With DFT-PBEsol, we obtain for tetragonal FeCo2Ni (P4/mmm, No. 123) an average volume per atom of 10.6 Å3/atom.

With DFT (LDA), we obtain for rhombohedral Al7P6As (R3m, No. 160) an average volume per atom of 20.5 Å3/atom.